Simulation summary

Task: estimate the r2SCAN ΔSCF on r2SCAN+rVV10 geometries result for a C atom (bonded to 2 H, O and C) of intact adsorbed EtOH on fluorinated (1̄11) face of monoclinic-phase HfO₂ carrying 18.3 fluorine atoms per square nanometer (adsorbate coverage of 0.76 per nm²) (remark: its lab check passed, but had no case like this; the surface is metastable, as it has a lower form; a bond of the surface opens).
Answer: BE(C 1s) relative to E_vac of the surface prior to adsorption (single-line experimental calibration) 292.87 eV

Task: estimate the PBEsol ΔSCF on r2SCAN+rVV10 geometries result for a C atom (in C5H7O2; bonded to 3 H and C; one of 2 alike) of reacted acetylacetone (enol) (split into C5H7O2 (on N and Si) and H (on N)) on clean β-Si₃N₄(0001) surface (adsorbate coverage of 0.67 per nm²) (remark: its lab check passed, but had no case like this; the surface is metastable, as it has a lower form; other products may be lower).
Answer: BE(C 1s) relative to E_vac of the surface prior to adsorption (single-line experimental calibration) 290.11 eV

Task: estimate the r2SCAN ΔSCF on r2SCAN+rVV10 geometries result for a C atom (bonded to 2 O and C) of intact adsorbed acetic acid on bare Ru(0001) (coverage 0.99 per nm²).
Answer: E_B(C 1s) (E_F = 0, calibrated to one experimental line) 287.62 eV

Task: estimate the r2SCAN ΔSCF on r2SCAN+rVV10 geometries result for a C atom (in C6H8Ru; bonded to 2 H and 2 C; one of 2 alike) of reacted (benzene)(1,3-cyclohexadiene)ruthenium (split into C6H8Ru (on Mo and O) and C6H6 (with no bond to the surface)) on p(2×1)-O/Mo(110) (0.5 ML, threefold hollow) (adsorbate coverage of 0.89 per nm²) (remark: its lab check passed, but had no case like this; other products may be lower).
Answer: E_B(C 1s) (E_F = 0, calibrated to one experimental line) 284.78 eV

Task: estimate the r2SCAN ΔSCF on r2SCAN+rVV10 geometries result for a C atom (in C2H4O; bonded to 3 H and C) of reacted MeCHO (turned into C3H7O (with CH3 from the slab, on Si)) on CH₃-terminated amorphous SiO₂ (4.1 Si-CH₃ nm⁻²) (adsorbate coverage of 0.69 per nm²) (remark: its lab check passed, but had no case like this; one small patch, and a learned potential made the glass; other products may be lower).
Answer: BE(C 1s) relative to E_vac of the surface prior to adsorption (single-line experimental calibration) 289.60 eV

Task: estimate the HSE06 ΔSCF on r2SCAN+rVV10 geometries result for a C atom (in C7H7O; bonded to H and 2 C; one of 5 alike) of reacted benzaldehyde (turned into C7H7O (with H from the slab, on Si)) on Si(100)-(2×1) with two H atoms per dimer, one at each end (adsorbate coverage of 0.85 per nm²) (remark: its lab check passed, but had no case like this; other products may be lower).
Answer: BE(C 1s) relative to E_vac of the surface prior to adsorption (single-line experimental calibration) 289.13 eV

Task: estimate the r2SCAN ΔSCF on r2SCAN+rVV10 geometries result for a C atom (bonded to H, C and S; C-C 1.36 Å, C-S 1.71 Å) of intact adsorbed thiophene on Al₂O₃(0001) (α phase, clean surface) (adsorbate coverage of 0.73 per nm²) (remark: its lab check passed, but had no case like this).
Answer: BE(C 1s) relative to E_vac of the surface prior to adsorption (single-line experimental calibration) 290.77 eV

Q: What does RPBE ΔSCF on r2SCAN+rVV10 geometries give for a C atom (bonded to H, 2 C and Ir; one of 6 alike) of intact adsorbed (1,3-cyclohexadiene)(methylcyclopentadienyl)iridium on adsorbate-free Ir(111) (adsorbate coverage of 0.98 per nm²) (remark: its lab check passed, but had no case like this; partly dissociated, with a bond stretched by over 18%)?
A: The E_B(C 1s) (E_F = 0, calibrated to one experimental line) is 284.51 eV.

Q: What does r2SCAN ΔSCF on r2SCAN+rVV10 geometries give for a C atom (bonded to 3 H and Zn) of intact adsorbed ZnMe2 on bare amorphous InGaZnO4 (coverage 0.86 per nm²) (remark: its lab check passed, but had no case like this; one small patch, and a learned potential made the glass; at best metastable, as a reacted form is lower)?
A: The BE(C 1s) relative to E_vac of the surface prior to adsorption (single-line experimental calibration) is 289.12 eV.